DFT results

ωB97M-V/SMD//B3LYP-D4 run on the second intermediate in the aqueous cleavage of the Ge-Ge bond of Ge(GeH3)(OH)2-GeH3 (a cluster model of germanium) by HF2⁻, 6 further explicit waters, etchant at 1 mol/L, associative path; at this point: with the bond broken and a new group on the center finished: intrinsic atomic orbital charge on the central Ge = 1.39 e, intrinsic atomic orbital charge on the leaving Ge = -0.36 e, Ge-F Wiberg bond order (new bond) = 0.61
ωB97M-V//ωB97X-D3(BJ) run on gaseous AsCl2(OiPr), name: dichloro(isopropoxy)arsine (remark: not checked against measurements; the ion is at best metastable) finished: adiabatic ionization energy = 9.76 eV